Calculated properties

Q: What does DFT-HSE06 give for tungsten replacing hafnium in monoclinic hafnia (space group P21/c, no. 14) (charge +1, spin 1/2, about C1 symmetry)?
A: The net unpaired spin on all hafnium atoms combined is 0.03 electrons, the net unpaired spin on all oxygen atoms combined is 0.20 electrons and the net unpaired spin on all tungsten atoms combined is 0.76 electrons.